cubic HfIr₂Mg (Fm3̄m, No. 225) by r2SCAN meta-GGA => absorption of a small sphere in water (400 to 700 nm) 19 μm²/μm³, absorption of a small sphere in water (700 to 1350 nm) 3.3 μm²/μm³
orthorhombic calcium pentafluoroaluminate (Immm, No. 71) by HSE06 hybrid DFT => calculated least direct gap 9.52 eV, calculated band gap with spin-orbit coupling 9.46 eV
monoclinic Cs₃MoSe₃ (C2/m, No. 12) by HSE06 hybrid DFT => calculated band gap 1.65 eV
monoclinic AuBaBi₂Rh (P2₁/m, No. 11) by r2SCAN+rVV10 => volume 26.3 Å³/atom
orthorhombic AsAu₁₄Sn (Amm2, No. 38) by r2SCAN meta-GGA => states at the Fermi level per eV per atom of its element (Au 5d) 0.078, states at the Fermi level per eV per atom of its element (Sn 5s) 0.14, states at the Fermi level per eV per atom of its element (Sn 5p) 0.33, states at the Fermi level per eV per atom of its element (As 4s) 0.021, states at the Fermi level per eV per atom of its element (As 4p) 0.48
tetragonal CuNbPd₆ (P4/mmm, No. 123) by r2SCAN meta-GGA => states at the Fermi level 0.68 per eV per atom
YBi(AsO4)2 (I-4m2) by r2SCAN meta-GGA => elastic constant (C11) 226 GPa, elastic constant (C12) 40.9 GPa, elastic constant (C13) 91.5 GPa, elastic constant (C33) 309 GPa, elastic constant (C44) 50.9 GPa, elastic constant (C66) 13.5 GPa
monoclinic NbTe₃ (P2₁/m, No. 11) by r2SCAN+rVV10 => field gradient Vzz (Nb) 6.31 ×10²¹ V/m², field gradient's asymmetry (Nb) 0.04, quadrupole coupling size (Nb) 48.8 MHz, highest NQR line (Nb) 8.14 MHz